Computed values

Within r²SCAN+rVV10, monoclinic ordered Ba0.25Sr1.75InO3Cl (#8) is found to have a shear modulus G of 39 GPa and a modulus of elasticity in tension of 102 GPa.
CsKPtTe3 (P-1) was studied in r²SCAN+rVV10, where its incompressibility equals 17 GPa.